Task: estimate the PBEsol+DMFT result for a (100)-cut slab of RhNi3 (thickness ≈ 8 Å, indexed as {0001} in the underlying hexagonal cell, Fe substituted for the outermost Ni).
Answer: calculated band gap 0.00 eV

Task: estimate the r2SCAN meta-GGA result for a tetragonal KNaNbOF5(100) slab (P4/nmm, tetragonal) (6.0 Å slab).
Answer: ionization energy 8.44 eV

Task: estimate the r2SCAN meta-GGA result for an orthorhombic RuB(010) slab (Immm, orthorhombic) (12.3 Å slab).
Answer: surface energy 3.21 J/m2

Task: estimate the HSE06 hybrid DFT result for the (11-20) surface of LaFe (R-3m) (3.9 Å film).
Answer: density of states within about 0.2 eV of the Fermi level 0.502 states/eV per atom and spin polarisation near the Fermi level -18.84 %

Q: What does PET-OMat-S (machine-learned potential) give for tetragonal SrFeRhAs2 (I-4m2, tetragonal)?
A: The volume is 19.5 Å³/atom.

Task: estimate the DFT (PBEsol) result for the (110) surface of PdZn5 (Amm2) (4.6 Å film).
Answer: calculated band gap 0.00 eV

Task: estimate the DFT (PBEsol) result for orthorhombic Ag5RhCo6Al4 (Fmm2, orthorhombic).
Answer: formation energy -0.09 eV/atom

Q: What does r2SCAN meta-GGA give for orthorhombic Lu2TiO5 (Cmcm, orthorhombic)?
A: The calculated smallest direct gap is 3.418 eV.

Q: What does r2SCAN meta-GGA give for Ni8ZnSi2 (Immm)?
A: The lattice constant a is 3.667 Å, the lattice constant b is 6.226 Å, the lattice constant c is 10.58 Å, the density is 8.127 g/cm³, the mean distance to the nearest neighbour is 2.350 Å and the shortest distance between two atoms is 2.310 Å.

Task: estimate the r2SCAN meta-GGA result for a (101)-cut slab of Ca4PtAu (~12 Å slab cut parallel to the {111} planes of the cubic parent structure).
Answer: calculated band gap 0.00 eV

Q: What does r2SCAN meta-GGA give for an orthorhombic CaO2(010) slab (Pna21, orthorhombic) (5.4 Å slab)?
A: The ionization energy is 3.28 eV.

Task: estimate the r2SCAN meta-GGA result for neutral Co_Ni in monoclinic Co5Ni2Al7 (C2/m, monoclinic) (28-atom supercell).
Answer: largest shift of a host atom 0.025 Å

Task: estimate the rVV10 result for P substituting for Te in Mo3S3Se2Te (P3m1) (1 in 4).
Answer: substitution energy -0.11 eV

Q: What does DFT (PBEsol) give for Na substituting for Zr (12-fold site) in Zr5Te4 (I4/m) (1 in 15)?
A: The density of states within about 0.4 eV of the Fermi level is 0.629 states/eV per atom.

Q: What does DFT (PBEsol) give for Sr2In2Al (C2/m)?
A: The lowest optical phonon at the zone centre (negative if imaginary) is 55.92 cm⁻¹.

Q: What does WC give for orthorhombic LaAuGaAl2 (Imm2, orthorhombic) (remark: doubtful: it includes the strain energy of another functional's geometry)?
A: The formation energy is -0.65 eV/atom.